Task: estimate the ωB97M-V//PBE0-D3(BJ) result for gaseous Co(iPr-dad)2 (iPr-dad: 1,4-diisopropyl-1,4-diazabutadiene) (remark: spin-contaminated).
Answer: energy of the broken-symmetry quartet relative to the broken-symmetry doublet 26.1 kJ/mol